{"compound": "Zr4SnC2Sb", "space_group": "P-6m2", "method": "DFT (PBEsol)", "calculated band gap [eV]": 0.00}
{"compound": "monoclinic tantalum triselenide (TaSe3)", "space_group": "No. 11", "method": "OFR2", "density of states N(E) averaged over approximately EF ± 0.4 eV [states/eV per atom]": 0.188}
{"compound": "tetragonal Nb5Cr4Fe", "space_group": "No. 123", "method": "r2SCAN meta-GGA", "density of states N(E) averaged over approximately EF ± 0.2 eV [states/eV per atom]": 0.825, "spin polarization around the Fermi energy [%]": -40.95, "largest local magnetic moment (spin contribution) [Bohr magnetons]": 1.700}
{"compound": "orthorhombic SrBiAs", "space_group": "No. 63", "system": "neutral antisite As on the Bi sublattice (AsBi), relative to the pure elements, supercell of 30 atoms", "method": "HSE06 hybrid DFT", "remark": "doubtful: it includes the strain energy of another functional's geometry", "formation enthalpy [eV]": -0.03}
{"compound": "YB", "space_group": "R-3m", "system": "neutral Y vacancy, 28-atom cell", "method": "AM05", "density of states N(E) averaged over approximately EF ± 0.4 eV [states/eV per atom]": 0.701}
{"compound": "2H ε-gallium selenide", "system": "Li atom occupying a Se lattice site (LiSe) (site 1 of 2), substituted fraction x = 1/16", "method": "HSE06+D3(BJ)", "remark": "doubtful", "total magnetic moment per cell [Bohr magnetons]": 0.500, "largest local magnetic moment (spin contribution) [Bohr magnetons]": 0.046}
{"compound": "Ca2Mg5Y", "space_group": "I4/mmm", "system": "(100) surface, 5.3 Å film", "method": "DFT-LDA", "remark": "doubtful: it includes the strain energy of another functional's geometry", "surface energy [J m⁻²]": 0.76}
{"compound": "B2 PdCu", "space_group": "No. 221", "method": "AM05", "density of states N(E) averaged over approximately EF ± 0.4 eV [states/eV per atom]": 1.070}
{"compound": "orthorhombic Ti3Ge", "space_group": "No. 63", "method": "PET-MAD-S 1.6 (machine-learned potential)", "heat of formation [eV per atom]": -0.46}
{"compound": "orthorhombic BeCdSe2", "space_group": "No. 31", "system": "(100) slab, d_slab = 11.7 Å", "method": "HSE06 hybrid DFT", "calculated lowest direct bandgap [eV]": 2.961}
{"compound": "orthorhombic HfTi3Cr2Si4", "space_group": "No. 38", "method": "r2SCAN meta-GGA", "volume per atom [Å³/atom]": 14.5}
{"compound": "orthorhombic PtAuAg2", "space_group": "No. 25", "system": "Zn atom occupying an Ag lattice site (ZnAg) (next to 6 Ag, 4 Au and 2 Pt), substituted fraction x = 1/16", "method": "HSE06 hybrid DFT", "density of states N(E) averaged over approximately EF ± 0.4 eV [states/eV per atom]": 0.268}
{"compound": "orthorhombic PbCd3Se3Te", "space_group": "No. 25", "system": "Sb atom occupying a Te lattice site (SbTe), substituted fraction x = 1/4", "method": "r2SCAN meta-GGA", "ΔE_sub [eV]": 1.81}
{"compound": "tetragonal Ti5Pd", "space_group": "No. 123", "method": "r2SCAN+rVV10", "density of states N(E) averaged over approximately EF ± 0.2 eV [states/eV per atom]": 1.145}
{"compound": "orthorhombic lanthanum tantalate (LaTaO4)", "space_group": "No. 36", "method": "r2SCANh", "calculated width of the largest electronic gap close to EF [eV]": 4.771, "calculated HOMO-LUMO energy gap ΔEHL [eV]": 4.771}
{"compound": "cubic ordered Hf0.5Ti0.5Mn2", "space_group": "No. 216", "system": "Mo atom occupying a Ti lattice site (MoTi), substituted fraction x = 1/4", "method": "N12", "ΔE_sub [eV]": 0.82}
{"compound": "TiPt", "system": "(110) film, about 8 Å thick", "method": "HISS", "density of states N(E) averaged over approximately EF ± 0.2 eV [states/eV per atom]": 0.395}
{"compound": "Al3B2As5", "space_group": "Imm2", "method": "DFT-LDA", "remark": "doubtful: it includes the strain energy of another functional's geometry", "heat of formation [eV per atom]": -0.14}
{"compound": "Be4Fe3RuSi4", "space_group": "Imm2", "method": "r2SCAN meta-GGA", "remark": "doubtful: the gap is so narrow that the bands may be inverted", "me* [mₑ]": 1.28}
{"compound": "Ba2AuP", "space_group": "R-3m", "system": "(11-20) surface, 18.5 Å film", "method": "HSEsol+SOC", "calculated band gap [eV]": 0.85}
{"compound": "tetragonal V2RhPd2", "space_group": "No. 139", "method": "PET-OMat-S (machine-learned potential)", "Hill shear modulus [GPa]": 82.10, "Young's modulus (Voigt–Reuss–Hill average) [GPa]": 215.0, "elastic stiffness constant C11 [GPa]": 348.6, "elastic stiffness constant C12 [GPa]": 86.08, "elastic stiffness constant C13 [GPa]": 135.6, "elastic stiffness constant C33 [GPa]": 282.5}
{"compound": "Ta2W3Mo2", "space_group": "C2/m", "system": "neutral Ta vacancy, 28-atom cell", "method": "DFT (PBEsol)", "density of states N(E) averaged over approximately EF ± 0.4 eV [states/eV per atom]": 0.597}
{"compound": "rhombohedral Pd2Se3", "space_group": "No. 167", "system": "(0001) slab, d_slab = 10.9 Å", "method": "r2SCAN+rVV10", "density of states N(E) averaged over approximately EF ± 0.4 eV [states/eV per atom]": 0.478}
{"compound": "tetragonal Mn2Fe2Co3", "space_group": "No. 139", "method": "PET-OMat-S (machine-learned potential)", "lowest ω_opt(Γ) (< 0 if imaginary) [cm⁻¹]": 121.0}
{"compound": "trigonal ZrTi2Te6", "space_group": "No. 162", "method": "rev-vdW-DF2", "elastic stiffness constant C33 [GPa]": 49.04, "elastic stiffness constant C44 [GPa]": 19.14, "isotropic Poisson ratio (VRH)": 0.235}
{"compound": "tetragonal Ba3ZnN2O", "space_group": "No. 123", "system": "P atom occupying a N lattice site (PN), substituted fraction x = 1/8", "method": "evGW0@r2SCAN", "calculated width of the largest electronic gap close to EF [eV]": 1.153, "calculated HOMO-LUMO energy gap ΔEHL [eV]": 1.153}
{"compound": "ZrRu2Sn", "space_group": "Fm-3m", "system": "neutral Sn vacancy, 32-atom cell, from the pure elements", "method": "rev-vdW-DF2", "remark": "doubtful: it includes the strain energy of another functional's geometry", "formation enthalpy [eV]": 5.16}
{"compound": "monoclinic Y4AgSeS2", "space_group": "No. 10", "system": "Te atom occupying a S lattice site (TeS) (site 2 of 2), substituted fraction x = 1/8", "method": "DFT-LDA", "remark": "doubtful: it includes the strain energy of another functional's geometry", "ΔE_sub [eV]": 2.17}
{"compound": "tetragonal MgGa2SiN4", "space_group": "No. 121", "system": "(100) slab, d_slab = 4.5 Å", "method": "PBEsol+D3(BJ)", "WF [eV]": 5.51}
{"compound": "CoGaGe", "space_group": "F-43m", "system": "(110) surface, 7.9 Å film", "method": "BEEF-vdW", "WF [eV]": 4.75}
{"compound": "monoclinic Ni2Ge3O8", "space_group": "No. 12", "system": "(100) slab, d_slab = 9.4 Å", "method": "r2SCAN meta-GGA", "ionization potential [eV]": 5.62}
{"compound": "monoclinic Ba2ThCu2S5", "space_group": "No. 12", "system": "(010) slab, d_slab = 8.1 Å", "method": "HSE06 hybrid DFT", "ionization potential [eV]": 4.65}